| formula | system | theory | remark | result |
|---|---|---|---|---|
| vapor-phase ligand metathesis of Ga(CH₃)₃ with SiCl(CH₃)₃ giving Ga(CH₃)₂Cl and Si(CH₃)₄ | - | r2SCAN-D4//ωB97X-D3(BJ) | not checked against measurements | enthalpic barrier at 298 K from infinitely separated reactants along the singlet reaction path 119.3 kJ mol⁻¹ |
| 4H-carborundum | defect pair of a vacancy on the silicon sublattice and a vanadium-on-silicon substitution, 4H polytype, charge -2, spin 1/2, on the hexagonal site of Si and the quasi-cubic site of Si, about C1 symmetry, nucleus: V with 4 C at 1.77 to 2.08 Å, part of the defect, 4.38 Å from the atom with the most spin | PBEsol on HSE06 geometries | the ground state is unsure | site spin magnetisation (Voronoi-cell integration) -0.013 electrons |